Calculated properties

O-site Cl dopant in amorphous InGaZnO (In/Ga/Zn = 4/2/3), O site originally coordinated by three In atoms at 2.07, 2.10 and 2.17 Å by HSE06 hybrid DFT (remark: a learned potential made the glass; not checked against measurements; one site in one model) => ΔE for filling V_O with ½Cl$_{2}$ (q = 0 → +1, E$_{F}$ = E$_{CBM}$, negative if favorable) -1.67 eV, ΔE for filling V_O with ½Cl$_{2}$ (q = +2 → +1, E$_{F}$ = E$_{CBM}$, negative if favorable) -1.50 eV
bare Ru(0001), bis(ethylcyclopentadienyl)ruthenium adsorbed on a full inhibitor layer of butanal (bound by butanal → C4H7O* + ½ H2; 3.8 per nm²), 1.57 nm² cell by r2SCAN+rVV10 => d$_{min}$(H_molecule–H_inhibitor) 2.14 angstrom, z(Ru, precursor) − z(top heavy atom, undisturbed layer) 2.2 angstrom, total Bader charge of the adsorbed molecule 0.02 e